DFT results

Task: estimate the DFT-PBE result for GaInAsBi [R3m].
Answer: V/N 31.5 Å3/atom

Q: What does DFT-PBE give for a P substitutional on Ge (P_Ge) (next to 1 Ge and 3 Sn) in ordered Sn0.25Ge0.75 [R3m] (sublattice concentration 1/21) (remark: doubtful)?
A: The density of states within about 0.4 eV of the Fermi energy is 0.136 states/eV per atom.

Q: What does HSE06@PBE give for the (110) surface plane of Ga2AlSb3 [C222_1] (11.6-Å-thick slab)?
A: The electron affinity (EA) is 3.89 eV.

Q: What does DFT-PBE give for a 2D form of Hf2VSe6?
A: The work function is 5.51 eV.

Q: What does WC give for the (10-10) surface plane of L11 NiCu (5.8-Å-thick slab)?
A: The density of states within about 0.2 eV of the Fermi energy is 1.114 states/eV per atom, the spin polarisation near the Fermi level is -61.06 % and the largest on-site spin moment is 0.621 μB.

Q: What does DFT (LDA) give for the (110) surface plane of zinc-blende gallium antimonide [F-43m] (8.6-Å-thick slab)?
A: The electron affinity (EA) is 4.25 eV.
Experimentally, it has an electron affinity of 4.06 eV (single crystal, (110) face, photoelectric threshold minus gap).

Q: What does DFT (LDA) give for the (100) surface plane of ordered AgCl0.6Br0.4 [Immm] (7.8-Å-thick slab) (remark: doubtful: it includes the strain energy of another functional's geometry)?
A: The E_surf is 0.51 J m-2.

Task: estimate the PBE+D3(BJ) result for Sb2S2Te [Cm] (remark: doubtful).
Answer: hole eff. mass (directional harmonic avg.) 0.214 m₀

Q: What does DFT (r2SCAN) give for a B substitutional on Sn (B_Sn) in MgSnSb2 [R3m] (sublattice concentration 1/7)?
A: The density of states within about 0.4 eV of the Fermi energy is 0.247 states/eV per atom.

Task: estimate the PET-OMat-S+D3(BJ) (machine-learned potential) result for a neutral vacancy on the Se sublattice (V_Se) in MoSSe [P-3m1] (24 atoms per supercell, pure elements as reference).
Answer: energy of formation 2.96 eV

Task: estimate the HSEsol result for a neutral vacancy on the O sublattice (V_O) (site 1 of 2) in ordered Mg0.5Zn0.5O [Pmc2_1] (cell size N_atoms = 32).
Answer: calculated largest energy gap near the Fermi level 3.174 eV and calculated energy of the lowest unoccupied state relative to the highest occupied state 3.174 eV
As measured, Mg0.5Zn0.5O (alloy) has a band gap of 4.5 eV (film).

Task: estimate the DFT-PBEsol result for C substituting for N (site 1 of 3) in Y2Sc3N5 [Immm] (20% C).
Answer: a-axis lattice constant 3.289 angstrom, lattice parameter b 4.684 angstrom, c lattice constant 16.57 angstrom, average nearest-neighbor distance at the 6-coordinate dopant site 2.359 angstrom and volume change per atom 2.211 %